Calculated properties

slab of Si(110) whose top-layer atoms are each capped with one H, etch step (*Si)(*SiH)2Si(OH) + H2O(g) → (*SiH)2Si(OH)2 + *SiH (H2O breaking the Si-Si back bond), 1.25 nm² supercell by HSE06-D3(BJ)//r2SCAN+rVV10 (remark: r2SCAN+rVV10 missed its lab check on barriers) → activation energy Ea with respect to the adsorbed reactant state 1.48 eV, energy of the transition state with respect to the infinitely separated reactants 1.11 eV, reverse activation barrier 1.44 eV
hydroxylated α-cristobalite SiO₂(101) surface with a single-silanol density of 4.9 OH/nm², etch step (*O)3Si(OH) + HF(g) → (*O)2SiF(OH) + *OH (HF breaking the Si-O back bond), surface unit cell of 1.63 nm² by r2SCAN+rVV10 (remark: this method missed its lab check on barriers; a higher saddle may lie on the way) → energy barrier from the adsorbed state 1.37 eV, ETS − E_separated reactants 0.65 eV, reverse activation barrier, Ea,rev 0.58 eV